Calculated properties

* InGaZnO<sub>4</sub> (amorphous, low density, 5.24 g/cm³), O atom (neighbours Zn at 1.92 Å (which has 3 O), In at 2.14 Å (5 O), Zn at 2.25 Å (4 O), In at 2.37 Å (3 O); 2.11 Å from the defect) at an O vacancy holding one H (charge -1; as H on metal; the missing O was bonded to 1 In, 1 Ga and 1 Zn; nearest metals Zn at 1.6 Å, Ga at 2.1 Å, In at 2.7 Å, In at 3.6 Å and In at 3.7 Å): LAK ΔSCF on r2SCAN geometries (remark: not checked against measurements; a learned potential made the glass; metals trap two of the electrons, and in HSE06 such forms are almost never as stable as charge +1; includes a lasting rearrangement of the glass; without the cell's charged background, about 0.2 eV higher per unit of positive charge) core-level O 1s binding-energy shift (relative to its element's mean in the defect-free film) -0.20 eV